Computed values

We ran LDA on monoclinic ordered Zr0.25Ti0.75O2 (space group Cm, monoclinic) (+2.4% equibiaxial strain in (100)) and found that its atomic volume is 12 Å³ per atom.
We ran Stillinger-Weber (force field) on trigonal Zn5HgTe6 (space group P3m1, trigonal) and found that its lowest optical-branch frequency at the BZ center (negative for an imaginary mode) is 23.76 1/cm.
When hexagonal tungsten disulphide (space group P63/mmc, hexagonal) ((0001) biaxial strain, ε∥ = +2.4%, ε⊥ = 0) is calculated with r²SCAN+D3(BJ)-ATM, the computed bandgap is 0.8 eV. Measurements on unstrained WS2 (P63/mmc) find a band gap of 1.4 eV (indirect, bulk).
We ran PBE+D3(BJ) on ZrPtS4 (space group P2/m) (+3% uniaxial strain along [010], other dimensions held) and found that its mean distance to the closest neighbouring atom is 2.460 angstrom, its d_min(Zr–first shell) is 2.545 angstrom and its longest Zr bond length in the first coordination shell is 2.572 angstrom.
When YSc2Al2N5 (space group R3m) is calculated with PET-OMat-S (machine-learned potential), the C44 is 115.8 GPa, the isotropic Poisson ratio (VRH) is 0.251, the longitudinal wave velocity of the polycrystalline aggregate is 8.788 km s⁻¹, the transverse elastic wave velocity in the polycrystal is 5.068 km s⁻¹ and the ΘD (elastic) is 755.4 K.
When tetragonal ordered Sn0.1Si0.4Ge0.5 (space group I-4m2, tetragonal) (-2.4% equibiaxial strain in (001)) is calculated with PET-OMat-S (machine-learned potential), the strain energy Es is 10.38 meV atom⁻¹ and the average in-plane normal stress (+ tensile, − compressive) is -3.036 GPa.
When cubic Be2Cu (space group Fd-3m, cubic) (external pressure of 9 GPa) is calculated with LAK, the computed bandgap is 0.0 eV.
When rhombohedral ordered In0.8Al0.2As (space group R3m, rhombohedral) is calculated with PBE, the lattice parameter a is 4.312 angstrom, the unit-cell edge length c is 52.80 angstrom, the volumetric mass density is 5.044 g/cm³ and the mean distance to the closest neighbouring atom is 2.614 angstrom.
We ran MACE-MPA-0 (machine-learned potential) on monoclinic Cd3CuO4 (space group C2/m, monoclinic) (remark: without LO-TO splitting) and found that its highest-frequency Γ mode without LO–TO splitting is 440 1/cm.
When tetragonal HfSn3O8 (space group P-42m, tetragonal) (external pressure of 4 GPa) is calculated with LDA, the computed minimum direct band gap is 1.921 eV.
When rhombohedral ordered InGa0.5Al0.5O3 (space group R3, rhombohedral) (+3% equibiaxial strain in (0001)) is calculated with r²SCAN+D4, the conduction-band effective mass is 0.24 m_0.
When NiAl2 (space group P-3m1) (+1.5% biaxial strain in the (0001) plane) is calculated with MS2 (remark: doubtful), the mean Fermi velocity ⟨vF⟩ is 5.862 10⁵ m/s.
When hexagonal bismuth telluride chloride (space group P63mc, hexagonal) ([0001] axis strained uniaxially by +1.5%) is calculated with LDA (remark: without LO-TO splitting), the highest-frequency Γ mode without LO–TO splitting is 195 1/cm.
We ran PBEsol on ZrMo3N4 (space group P-6m2) (P3m1 order with 6% unlike pairs) and found that its formation energy is -0.8 eV/atom.
We ran r²SCAN+SOC on Ge2BiSbTe5 (space group P1) (P1 order with 67% unlike pairs) (remark: doubtful: it includes the strain energy of another functional's geometry) and found that its energy relative to the Cm ordering is -4.188 meV atom⁻¹.
We ran r2SCAN on Sc2AlN3 (space group Immm) (+0.5% biaxial strain in the (001) plane) and found that its atomic volume is 11 Å³ per atom.